First-principles data

| formula | symmetry | case | functional | volume per atom [Å3/atom] |
|---|---|---|---|---|
| NiAu8In5 | Amm2 | - | PBEsol | 18 |
| Al₂GaIn₂BAs₆ | P1 | 55% unlike-species pairs, P1 ordering | PBEsol | 23 |
| Sb₂SSeTe | C2/m | - | PBEsol+D3 | 27 |
| VZnCd2 | P4/mmm | - | PBEsol | 17 |